VSi2 (P6222), V lattice sites left vacant at random, 3.2 defects per 100 lattice sites, i.e. 10% of the V sublattice by DFT-PBEsol => ρ 4.58 g/cc, relative volume difference from the pristine crystal with the same number of sites (uncertain by 0.5 percentage points or more) -0.7 %
the aqueous cleavage of the Si-N bond of Si(NHSiH3)2(OH)-NHSiH3 (a cluster model of silicon nitride) by water (helped by H3PO4), 3 further explicit waters, etchant at 1 mol/L, associative path by B3LYP-D4/C-PCM (remark: this method missed its lab check; ωB97M-V's Si-N barriers are far below those from measured etch rates) => free energy rise between the two structures that determine the ωB97M-V barrier (25 °C) 54.8 kJ mol⁻¹
CaMgSi2O6 in the amorphous state, reaction Si-O + H2O → Si-OH + H-O of one molecule with one Si-O bond, at a representative 1.59 Å Si–O bond, with the attacked Si coordinated by 4 O, and the leaving O by 1 Si and 2 Ca at 129° and 130° to that bond by r2SCAN+rVV10 (remark: this method missed its lab check on reaction energies; a learned potential made the glass; other bonds change too; the search is unsure in glasses with a metal; the attacked bond doesn't fully break) => Gibbs free energy of reaction at 25 °C with each gas at 1 bar 0.93 eV, Gibbs free energy of reaction at 400 °C with each gas at 1 bar 1.61 eV, Gibbs free energy of reaction at 900 °C with each gas at 1 bar 2.48 eV
polar orthorhombic (Pca21) Hf0.5Zr0.5O2 with Al on 6.25% of the cation sites, Ce on 3.12% of the cation sites and compensating vacancies on 1.56% of the O sites, stress-free, one quasi-random Zr15Hf14Al2CeO63 cell, uniform polarization reversal through the tetragonal structure by r2SCAN+rVV10 (remark: this method missed its lab check; the tetragonal structure is distorted; real films switch at far lower fields) => intrinsic switching field from the maximum slope of the energy path, forward 11.1 MV/cm, intrinsic switching field from the maximum slope of the energy path, backward 9.8 MV/cm